According to DD-PBE0 on HSE06 geometries, a vacancy of Al next to a vacancy of N in wurtzite AlN (P63mc) (charge +1, spin 1/2, about C1 symmetry, nucleus: N with 4 Al at 1.88 to 1.90 Å, 2.91 Å from the atom with the most spin, the higher in isotropic coupling's size of 2 such) has an isotropic ¹⁴N hfcc of 3.62 MHz, a ¹⁴N anisotropic hyperfine constant b (A∥ = a + 2b) of 1.89 MHz, a ¹⁴N quadrupole coupling constant e²qQ/h of 0.08 MHz and a spin-up minus spin-down electron count in the atom's Voronoi cell of 0.032 electrons.
According to r²SCAN on HSE06 geometries, a missing oxygen atom adjacent to aluminum incorporated on the silicon sublattice in N2OSi2 (Cmc21, #36) (charge 0, spin 1/2, about C1 symmetry, nucleus: N with 3 Si at 1.71 to 1.74 Å, 1.71 Å from the atom with the most spin, the 3rd highest in isotropic coupling's size of 3 such) (remark: this charge is never the stable one; in a test radical the isotropic part was over 25% off the all-electron value) has an isotropic ¹⁴N hfcc of 19.4 MHz and a ¹⁴N anisotropic hyperfine constant b (A∥ = a + 2b) of 3.90 MHz.
According to DD-PBE0 on HSE06 geometries, Ti on Si's site next to a vacancy of N in β-Si3N4 (P63/m) (charge -2, spin 1/2, on the N site with 3 Si at a mean 1.74 Å, about Cs symmetry, nucleus: N with 2 Si at 1.67 to 1.68 Å and 1 Ti at 2.00 Å, 2.0 Å from the atom with the most spin) has an isotropic ¹⁴N hfcc of -5.54 MHz, a ¹⁴N anisotropic hyperfine constant b (A∥ = a + 2b) of 0.65 MHz, a ¹⁴N quadrupole coupling constant e²qQ/h of 1.37 MHz and a spin-up minus spin-down electron count in the atom's Voronoi cell of 0.016 electrons.
At the r²SCAN on HSE06 geometries level, the nitrogen–vacancy centre in C (Fd-3m, #227) (charge -2, spin 1/2, about Cs symmetry, nucleus: N with 3 C at 1.46 Å, part of the defect, 2.73 Å from the atom with the most spin) (remark: in a test radical the isotropic part was over 25% off the all-electron value) shows an isotropic ¹⁴N hfcc of -2.03 MHz and a ¹⁴N anisotropic hyperfine constant b (A∥ = a + 2b) of -0.18 MHz.
According to DD-PBE0 on HSE06 geometries, a missing gallium atom adjacent to aluminum incorporated on the gallium sublattice in hexagonal GaN (charge 0, spin 3/2, about Cs symmetry, nucleus: N with 1 Al at 1.87 Å and 2 Ga at 1.92 Å, 3.51 Å from the atom with the most spin) has an isotropic ¹⁴N hfcc of 10.4 MHz, a ¹⁴N anisotropic hyperfine constant b (A∥ = a + 2b) of 9.30 MHz, a ¹⁴N quadrupole coupling constant e²qQ/h of 2.79 MHz and a spin-up minus spin-down electron count in the atom's Voronoi cell of 0.598 electrons.
According to HSE06, N on O's site next to interstitial H in alpha-quartz SiO2 (P3221) (charge +1, spin 1/2, about C1 symmetry, nucleus: N with 1 H at 1.03 Å and 2 Si at 1.80 to 1.81 Å, part of the defect and with the most spin) has an isotropic ¹⁴N hfcc of 32.7 MHz, a ¹⁴N anisotropic hyperfine constant b (A∥ = a + 2b) of 42.4 MHz, a ¹⁴N quadrupole coupling constant e²qQ/h of 4.07 MHz, a η_Q of 0.44, a spin-up minus spin-down electron count in the atom's Voronoi cell of 0.825 electrons and an integrated s spin density inside the atomic PAW sphere of 0.023 electrons.
According to PBEsol on HSE06 geometries, a hydrogen interstitial defect in h-BN (P63/mmc, #194) (at the measured lattice, charge 0, spin 1/2, about C3v symmetry, nucleus: N with 3 B at 1.45 Å, 2.0 Å from the atom with the most spin) (remark: this charge is never the stable one) has an isotropic ¹⁴N hfcc of 12.2 MHz, a ¹⁴N anisotropic hyperfine constant b (A∥ = a + 2b) of 4.26 MHz, a ¹⁴N quadrupole coupling constant e²qQ/h of 0.49 MHz and a spin-up minus spin-down electron count in the atom's Voronoi cell of 0.078 electrons.